DFT results

Within DFT (r2SCAN), Ni substituted for Al at the (211) twin boundary of θ-phase CuAl2 (one segregated atom for every 0.74 nm² of boundary) (remark: not checked against measurements) is found to have a Rice-Wang change in cleavage work per impurity atom (negative when embrittling), impurity at its minimum-energy site on either cleaved surface of 0.00 eV, a change in work of separation per area, solute in the most favourable surface site on either side of the fracture of 0.00 J/m2 and an E_seg^FS (substitutional in bulk CuAl2 → lowest-energy site on either fracture surface, negative = bound) of -0.76 eV. Within rev-vdW-DF2//r2SCAN+rVV10, the reaction O-H* + Ga(NMe2)3 → O-Ga(NMe2)2* + HNMe2 (first ligand exchange) on hydroxylated wurtzite ZnO(0001) with 5.6 bridging OH/nm² (in-plane supercell area 1.08 nm²) (remark: not checked against measurements; a more strongly bound state lies off this path; the polar slab has an unscreened field) is found to have an adsorption energy of the reactant before it reacts (negative values mean binding) of -2.25 eV. A H interstitial defect in ZnSe (total magnetic moment 1 μB for q = 0 and 0 μB for q = -1) was studied in DD-r2SCAN (remark: one charge is never the lowest (negative U); such values missed their lab check), where its ΔE_rel at q = 0, initial geometry q = -1 equals 0.89 eV and its ΔE_rel at q = -1, initial geometry q = 0 equals 1.09 eV. Within RPBE//rev-vdW-DF2, the reaction BH3* → BH2* + H* on Pt(111) (remark: not checked against measurements) is found to have a reaction energy E_rxn, non-interacting separate adsorbates of -0.12 eV. Ni replacing Al in rhombohedral perovskite LaAlO3 (most stable geometry for each charge state) was studied in DD-r2SCAN (remark: rough, as the host's stress is far from linear; the supercell may bias an open shell's anisotropy; not checked against measurements), where its lowest eigenvalue of the elastic dipole tensor in charge state 0 (positive for lattice expansion) equals 0.6 eV, its intermediate principal elastic dipole component, charge 0 (sign convention: positive = expansive) equals 2.3 eV and its largest eigenvalue of the defect force-dipole tensor at charge 0 (positive when the defect expands the lattice) equals 5.5 eV. A Ga atom (bonded to 4 O; 3.69 Å from the defect) at interstitial H (charge +1; as a hydroxyl; nearest metals Zn at 2.5 Å, Zn at 2.6 Å, Ga at 3.3 Å, Zn at 3.4 Å and In at 3.4 Å) in amorphous InGaZnO4 with a low mass density of 5.24 g cm⁻³ was studied in LAK on r2SCAN geometries (remark: such values missed their lab check; a learned potential made the glass; includes a lasting rearrangement of the glass), where its ⁷¹Ga C_Q equals -30.0 MHz. An Al atom (bonded to 1 H at 1.64 Å and 3 O at 1.74 to 1.78 Å; bonded to the added H; 0.2 Å into the amorphous Al2O3 from the interface) at an O vacancy with added H (charge -1; 0.3 Å into the amorphous HfO2 from the interface) in a stack of amorphous Al2O3 with an amorphous HfO2 overlayer was studied in PBEsol ΔSCF on HSE06 geometries (remark: atoms' shifts narrowly missed their lab check; one small model of the interface; includes a wider rearrangement of the stack; the frozen core made Al's shifts 12% off in test molecules), where its Al 2p core-level shift with respect to the mean binding energy in the interior of a-Al2O3 without the defect equals -0.38 eV, its initial-state term of the Al 2p XPS chemical shift, measured from the mean peak position within the amorphous Al2O3 layer of the model without the defect equals 0.04 eV and its final-state contribution to the Al 2p core-level shift relative to the mean line inside defect-free amorphous Al2O3 equals -0.42 eV. Within DFT (r2SCAN), an O atom (bonded to 3 In and 1 Ga; to 3 In without the defect; 2.64 Å from the defect) at an O vacancy holding one H (charge -1; as H on metal; the missing O was bonded to 3 In and 1 Ga; nearest metals In at 2.2 Å, In at 2.6 Å, Ga at 2.7 Å, In at 2.8 Å and In at 3.3 Å) in amorphous In-Ga-Zn-O (In:Ga:Zn = 5:1:6) (remark: such values missed their lab check; a learned potential made the glass; it may ionize in a larger cell; metals trap two of the electrons, and in HSE06 such forms are almost never as stable as charge +1) is found to have a ¹⁷O quadrupole coupling C_Q (eQV_zz/h) of 2.54 MHz and an asymmetry ηQ of the quadrupole coupling tensor of 0.33. Within PBEsol ΔSCF on r2SCAN+rVV10 geometries, a Cl atom (in CH3AlCl; bonded to Al, and to Zr of the surface) of the adsorbed product of the step O-H* + AlMe2Cl → O-AlMeCl* + CH4 on hydroxylated monoclinic ZrO2(-111), with 4.5 bridging OH per nm² (coverage 0.75 per nm²) (remark: not checked against measurements; the product may have lower forms) is found to have a ΔEB(Cl 2p3/2) relative to gaseous Me2AlCl, Cl bonded to Al of -1.36 eV. Within PBE0-D3(BJ)//ωB97X-D3(BJ), the gas-phase dissociative ionization e⁻ + SbCl2(NEtMe) → SbCl(NEtMe) + Cl⁺ + 2 e⁻ (remark: not checked against measurements) is found to have an Eth (thermochemical, 0 K) of 16.46 eV. a dangling bond on a Ga atom back-bonded to two As and one O, near the interface between Al2O3 and GaAs(001) terminated by Ga (0.8 Å into the GaAs from interface 1, the upper cation-terminated (001) face of GaAs against Al2O3, total charge 0, reaction: among the atoms of Ga-H + HF, a step that breaks Ga-H, Al-O, Al-O, O-Al and F-H and forms Ga-O, O-Al, O-Al, Al-F, Al-F, Al-O, Al-O and H-H) was studied in r2SCAN+rVV10 + transition-state theory with a kT/h prefactor (remark: one path at one site in one model; a more direct path may be much lower; the products have a lower arrangement; not checked against measurements), where its base-10 logarithm of the reverse rate constant (s⁻¹) including zero-point energy at 125 °C equals -5.6 and its base-10 logarithm of the reverse rate constant (s⁻¹) including zero-point energy at 400 °C equals 2.2. Within ωB97M-V/SMD//B3LYP-D4, the first transition state in the aqueous cleavage of the Ta-O bond of TaO(OH)2-OTaO(OH)2 (a cluster model of Ta2O5) by NH2OH (by its O) (3 further explicit waters, etchant at 1 mol/L, a path on which the metal first binds the new group; at this point: Ta-O forms and H transfer) is found to have a Wiberg bond index of the Ta–O bond to the leaving group of 0.80 and a forming-bond Ta–O Wiberg index of 0.04. Within DFT (LDA), yttrium-doped, cation-deficient ZnO, hexagonal BN-like polymorph with planarity enforced, 4.17% dopant and 2.08% compensating vacancies on cation sites (fully relaxed Zn45Y2O48 supercell, one special quasi-random structure) (remark: not checked against measurements) is found to have a cell parameter a of 3.392 Å and a unit-cell dimension along the c axis of 4.399 Å. Within PBE0-D3(BJ) on r2SCAN+rVV10 geometries, the reaction Zr-O + HCl → Zr-Cl + H-O of one molecule with one Zr-O bond in amorphous Zr2Al2O7 (at one 2.17 Å bond picked for a low transition state and for a low product, with the attacked Zr bonded to 7 O, and the leaving O to 1 Al and 2 Zr at angles of 99° and 138° to the bond) (remark: the same calculation in r2SCAN+rVV10 missed its lab check on reaction energies; a learned potential made the glass; other bonds change too; the search is unsure in glasses with a metal; the molecule falls apart with no barrier; the attacked bond doesn't fully break) is found to have an energy of the product minus that of the free molecule plus the empty glass of -0.53 eV. An O atom (neighbours Ga at 1.84 Å (which has 4 O), Ga at 1.88 Å (5 O), In at 2.09 Å (4 O); 2.92 Å from the defect) at an O vacancy with one H 3.9 Å away (charge 0; as H on metal; the missing O was bonded to 1 In and 2 Ga; the metals nearest to the vacant site are Ga at 1.8 Å, In at 1.8 Å, Ga at 2.3 Å, In at 3.3 Å and Ga at 3.5 Å) in amorphous InGaO_x (In/Ga = 1/5) was studied in HSE06 on r2SCAN geometries (remark: a learned potential made the glass; this form is never the stable one in HSE06), where its s-channel spin population in the atom's projector augmented-wave sphere equals 0.006 electrons and its on-site p spin magnetisation within the PAW radius equals 0.057 electrons. Within r2SCAN+rVV10//rev-vdW-DF2, SiBr2Cl* dissociation into SiBr2* + Cl* on ScSi(010) (Sc/Si termination, c < a < b setting) (remark: the same calculation in rev-vdW-DF2 missed its lab check; the barrier may be too low, as DFT didn't follow the whole path) is found to have an activation barrier relative to the adsorbed reactant of 0.12 eV.